Computed values

compound  functional  remark  ΔE_seg (reference: same defect in bulk WSi2, negative = segregation favored) [eV]
diffusion of the pair of substitutional B and a vacancy on Si sites along the (114)[1-10] symmetric tilt grain boundary in C11b WSi2  PBEsol  not checked against measurements  -3.00